DFT results

Within r²SCAN, In₂Ga₂AlN₅ in Imm2 (remark: without LO-TO splitting) is found to have a highest zone-center phonon of 714 cm-1. Within r2SCAN+D3(BJ)-ATM, Sc₂InAlGaN₅ in Cm is found to have a hole mass (harmonic mean over directions) of 0.658 m_e. Fr₂NaTlF₆ in Fm3̄m was studied in HSE, where its calculated smallest direct gap equals 5.560 eV. SrGe₂Cl₆ in C2/m was studied in r2SCAN+rVV10, where its volume equals 26.7 Å³/atom. Within HISS, SnGe₃SeTe₃ in Pm ((001) biaxial strain, ε = -0.5%) is found to have a calculated band gap of 0.68 eV. Within HSE, KNa2POS3 in Cm is found to have a lowest optical phonon at the zone centre (negative if imaginary) of 78.06 cm⁻¹. Sr₂Ca₂Ru₄SiGe₃ in I4mm ((001) biaxial strain, ε = +2.4%) was studied in LDA, where its density of states within about 0.4 eV of the Fermi level equals 0.416 states/eV per atom. CaPtNiGa₂ in I4̄m2 was studied in AM05, where its density of states within about 0.2 eV of the Fermi level equals 0.481 states/eV per atom. Within r²SCAN, HfZn₂Sb in I4̄m2 is found to have a resistivity from phonons at 300 K (in the basal plane) of 20.34 μΩ cm, a resistivity from phonons at 300 K (along c) of 33.56 μΩ cm, an electron-phonon coupling constant λ of 0.381 and an electrons' mean free path at 300 K of 7.690 nm. Hg₂Zn₃Se₄Te in R3m was studied in PET-MAD-S 1.6 (machine-learned potential) (remark: without LO-TO splitting), where its highest zone-center phonon equals 228 cm-1. Within GGA-PBEsol, Pt₂AgGa in P4/mmm is found to have a density of states within about 0.2 eV of the Fermi level of 0.230 states/eV per atom, a mean Fermi velocity of 10.53 10⁵ m/s, a shear modulus (Hill average) of 58.29 GPa, a Young's modulus (Hill average) of 158.7 GPa, an elastic constant C11 of 290.7 GPa and an elastic constant C12 of 121.1 GPa. ordered Hf₀.₅Ti₀.₅Ge₂ in Amm2 ((001) biaxial strain, ε = -1.2%) was studied in GGA-PBEsol (remark: without LO-TO splitting), where its highest zone-center phonon equals 275 cm-1.